First-principles data

HfTi2PdNi3P4 [Pm], +1% biaxial strain in the (001) plane by r2SCAN -> theoretical bandgap 0.00 eV